Computed values

At the DD-r2SCAN level, As replacing Zn (As_Zn) in ZnO (zinc oxide) (N↑ − N↓ equivalent to 1 μB at q = +2 and 0 μB at q = +1) (remark: one charge is never the lowest (negative U); such values missed their lab check) shows a Franck–Condon energy EFC in final charge state +2, from the ground-state geometry of initial charge state +1 of 1.42 eV and a Franck–Condon energy EFC in final charge state +1, from the ground-state geometry of initial charge state +2 of 1.49 eV.